Simulation summary

1. cadmium(II) telluride, uniaxially strained by -1% along [111]: GGA-PBE calculated smallest direct gap 0.567 eV; vs experiment: unstrained CdTe (cubic, F-43m): band gap = 1.45 eV
2. monoclinic Sn2CdO3 (C2/m, No. 12), uniaxially strained by +1.2% along [010]: r²SCAN calculated smallest direct gap 1.989 eV
3. orthorhombic potassium metatitanate (Immm, No. 71): GGA-PBEsol calculated smallest direct gap 1.479 eV
4. B-niobia, uniaxially strained by +1.6% along [010]: GGA-PBEsol calculated smallest direct gap 2.737 eV; vs experiment: unstrained Nb2O5 (orthorhombic, Pbam): band gap = 3.5 eV